First-principles data

Q: What does PBEsol give for Bi2AsTe [R-3m]?
A: The logarithmic average phonon frequency ω_log with spin-orbit coupling is 7.7 meV, the clean-limit London penetration depth with spin-orbit coupling is 43 nm, the superconducting coherence length in the clean limit, including spin-orbit coupling is 169 nm, the Fermi-surface variation of the superconducting energy gap Δ, spin-orbit interaction included is 36 % and the electron–phonon coupling constant times mean square phonon energy, including spin–orbit coupling is 78 meV².

Task: estimate the PBEsol result for CuIr3 [Pm-3m, cubic].
Answer: logarithmic average phonon frequency ω_log with spin-orbit coupling 12.4 meV, clean-limit London penetration depth with spin-orbit coupling 54 nm, superconducting coherence length in the clean limit, including spin-orbit coupling 16 nm, Fermi-surface variation of the superconducting energy gap Δ, spin-orbit interaction included 43 % and electron–phonon coupling constant times mean square phonon energy, including spin–orbit coupling 218 meV²